First-principles data

Crystal & System & Theory & Remark & Result \\
\hline
gas-phase abstraction Ir(acac)3 + OH → Ir(CH3C(O)CHC(CH2)O)(acac)2 + H2O & acac: acetylacetonate & transition-state theory with Eckart tunneling on ωB97M-V//ωB97X-D3(BJ) & not checked against measurements & log10 of the rate constant in cm³ molecule⁻¹ s⁻¹ (100 °C, high-pressure limit) -12.5; log10 of the rate constant in cm³ molecule⁻¹ s⁻¹ (200 °C, high-pressure limit) -12.6; log10 of the rate constant in cm³ molecule⁻¹ s⁻¹ (300 °C, high-pressure limit) -12.6; log10 of the rate constant in cm³ molecule⁻¹ s⁻¹ (400 °C, high-pressure limit) -12.6 \\
the gas-phase protolysis SiHCl(OH)2 + H2O → SiH(OH)3 + HCl & - & transition-state theory with Eckart tunneling on r²SCAN-D4//ωB97X-D3(BJ) & the same calculation in ωB97M-V missed its lab check on rates & log10 of the rate constant in cm³ molecule⁻¹ s⁻¹ (100 °C, high-pressure limit) -22.4; log10 of the rate constant in cm³ molecule⁻¹ s⁻¹ (200 °C, high-pressure limit) -20.7; log10 of the rate constant in cm³ molecule⁻¹ s⁻¹ (300 °C, high-pressure limit) -19.5; log10 of the rate constant in cm³ molecule⁻¹ s⁻¹ (400 °C, high-pressure limit) -18.7 \\
gas-phase proton-transfer reaction Mo(CH$_3$O)Cl$_4$ + CH$_3$OH → Mo(CH$_3$O)$_2$Cl$_3$ + HCl & - & transition-state theory with Eckart tunneling on PW6B95-D3(BJ)//ωB97X-D3(BJ) & the same calculation in ωB97M-V missed its lab check on rates; overstated, as the saddle lies below the reactants & log10 of the rate constant in cm³ molecule⁻¹ s⁻¹ (100 °C, high-pressure limit) -14.3; log10 of the rate constant in cm³ molecule⁻¹ s⁻¹ (200 °C, high-pressure limit) -14.5; log10 of the rate constant in cm³ molecule⁻¹ s⁻¹ (300 °C, high-pressure limit) -14.5; log10 of the rate constant in cm³ molecule⁻¹ s⁻¹ (400 °C, high-pressure limit) -14.5 \\
gas-phase reaction MoCp2 + Si(NH2)(OSiH3)3 → MoH(NHSi(OSiH3)3)Cp2 & second reactant: a molecular model of an amino group on oxide; surface modeled: silicon oxynitride & transition-state theory with Eckart tunneling on PW6B95-D3(BJ)//ωB97X-D3(BJ) & not checked against measurements; needs a change of spin, so may be far slower; another path, which needs no crossing of spins, may set the rate & log10 of the rate constant in cm³ molecule⁻¹ s⁻¹ (100 °C, singlet path, high-pressure limit) -21.1; log10 of the rate constant in cm³ molecule⁻¹ s⁻¹ (200 °C, singlet path, high-pressure limit) -20.4; log10 of the rate constant in cm³ molecule⁻¹ s⁻¹ (300 °C, singlet path, high-pressure limit) -20.0; log10 of the rate constant in cm³ molecule⁻¹ s⁻¹ (400 °C, singlet path, high-pressure limit) -19.6 \\
bimolecular gas-phase exchange TaBr$_5$ + GeH$_4$ → TaHBr$_4$ + GeH$_3$Br & - & transition-state theory with Eckart tunneling on ωB97M-V//ωB97X-D3(BJ) & not checked against measurements & log10 of the rate constant in cm³ molecule⁻¹ s⁻¹ (100 °C, high-pressure limit) -24.8; log10 of the rate constant in cm³ molecule⁻¹ s⁻¹ (200 °C, high-pressure limit) -22.3; log10 of the rate constant in cm³ molecule⁻¹ s⁻¹ (300 °C, high-pressure limit) -20.7; log10 of the rate constant in cm³ molecule⁻¹ s⁻¹ (400 °C, high-pressure limit) -19.6 \\
gas-phase proton-transfer reaction SiHF(CH$_3$)$_2$ + HF → SiHF$_2$CH$_3$ + CH$_4$ & - & transition-state theory with Eckart tunneling on PBE0-D3(BJ)//ωB97X-D3(BJ) & the same calculation in ωB97M-V missed its lab check on rates & log10 of the rate constant in cm³ molecule⁻¹ s⁻¹ (100 °C, high-pressure limit) -29.8; log10 of the rate constant in cm³ molecule⁻¹ s⁻¹ (200 °C, high-pressure limit) -26.3; log10 of the rate constant in cm³ molecule⁻¹ s⁻¹ (300 °C, high-pressure limit) -24.1; log10 of the rate constant in cm³ molecule⁻¹ s⁻¹ (400 °C, high-pressure limit) -22.4 \\
bimolecular gas-phase exchange GaF$_3$ + GeH$_4$ → GaHF$_2$ + GeH$_3$F & - & transition-state theory with Eckart tunneling on PBE0-D3(BJ)//ωB97X-D3(BJ) & not checked against measurements & log10 of the rate constant in cm³ molecule⁻¹ s⁻¹ (100 °C, high-pressure limit) -16.1; log10 of the rate constant in cm³ molecule⁻¹ s⁻¹ (200 °C, high-pressure limit) -15.4; log10 of the rate constant in cm³ molecule⁻¹ s⁻¹ (300 °C, high-pressure limit) -14.8; log10 of the rate constant in cm³ molecule⁻¹ s⁻¹ (400 °C, high-pressure limit) -14.4 \\
the gas-phase protolysis SiI3CH3 + HI → SiI4 + CH4 & - & transition-state theory with Eckart tunneling on PW6B95-D3(BJ)//ωB97X-D3(BJ) & the same calculation in ωB97M-V missed its lab check on rates & log10 of the rate constant in cm³ molecule⁻¹ s⁻¹ (100 °C, high-pressure limit) -42.4; log10 of the rate constant in cm³ molecule⁻¹ s⁻¹ (200 °C, high-pressure limit) -36.3; log10 of the rate constant in cm³ molecule⁻¹ s⁻¹ (300 °C, high-pressure limit) -32.4; log10 of the rate constant in cm³ molecule⁻¹ s⁻¹ (400 °C, high-pressure limit) -29.6 \\
gas-phase abstraction Cu(acac)2 + O → Cu(CH$_3$C(O)CHC(CH$_2$)O)(acac) + OH & acac: acetylacetonate & transition-state theory with Eckart tunneling on r²SCAN-D4//ωB97X-D3(BJ) & not checked against measurements & log10 of the rate constant in cm³ molecule⁻¹ s⁻¹ (100 °C, quartet path, high-pressure limit) -9.3; log10 of the rate constant in cm³ molecule⁻¹ s⁻¹ (200 °C, quartet path, high-pressure limit) -9.5; log10 of the rate constant in cm³ molecule⁻¹ s⁻¹ (300 °C, quartet path, high-pressure limit) -9.7; log10 of the rate constant in cm³ molecule⁻¹ s⁻¹ (400 °C, quartet path, high-pressure limit) -9.9 \\
gas-phase reaction RuCp2 + Si(OCH3)(OSiH3)3 → Ru(CH3O)Cp + Si(OSiH3)3(cyclo[CHCHCHCHCH]) & second reactant: a molecular model of a methoxy group; surface modeled: silica & transition-state theory with Eckart tunneling on PBE0-D3(BJ)//ωB97X-D3(BJ) & not checked against measurements; another of the model's groups binds in the highest saddle, which may lie too low; a lower saddle may exist & log10 of the rate constant in cm³ molecule⁻¹ s⁻¹ (100 °C, high-pressure limit) -59.4; log10 of the rate constant in cm³ molecule⁻¹ s⁻¹ (200 °C, high-pressure limit) -50.5; log10 of the rate constant in cm³ molecule⁻¹ s⁻¹ (300 °C, high-pressure limit) -44.6; log10 of the rate constant in cm³ molecule⁻¹ s⁻¹ (400 °C, high-pressure limit) -40.3 \\
protolytic ligand exchange Al(CH$_3$CH(CH$_3$)O)(CH$_3$)$_2$ + HI → Al(CH$_3$CH(CH$_3$)O)(CH$_3$)I + CH$_4$ in the gas phase & - & transition-state theory with Eckart tunneling on PBE0-D3(BJ)//ωB97X-D3(BJ) & the same calculation in ωB97M-V missed its lab check on rates & log10 of the rate constant in cm³ molecule⁻¹ s⁻¹ (100 °C, high-pressure limit) -14.5; log10 of the rate constant in cm³ molecule⁻¹ s⁻¹ (200 °C, high-pressure limit) -14.4; log10 of the rate constant in cm³ molecule⁻¹ s⁻¹ (300 °C, high-pressure limit) -14.3; log10 of the rate constant in cm³ molecule⁻¹ s⁻¹ (400 °C, high-pressure limit) -14.2 \\
the gas-phase protolysis Ta(CH3)3(NH2)Cl + NH3 → Ta(CH3)3(NH2)2 + HCl & - & transition-state theory with Eckart tunneling on r²SCAN-D4//ωB97X-D3(BJ) & the same calculation in ωB97M-V missed its lab check on rates; a lower saddle may exist & log10 of the rate constant in cm³ molecule⁻¹ s⁻¹ (100 °C, high-pressure limit) -23.2; log10 of the rate constant in cm³ molecule⁻¹ s⁻¹ (200 °C, high-pressure limit) -20.5; log10 of the rate constant in cm³ molecule⁻¹ s⁻¹ (300 °C, high-pressure limit) -19.0; log10 of the rate constant in cm³ molecule⁻¹ s⁻¹ (400 °C, high-pressure limit) -18.1 \\